Crystal & Symmetry & Method & D(E$_{F}$) [per eV per atom] \\
\hline
Ta$_{3}$VMo & C2/m, #12 & r2SCAN & 0.80 \\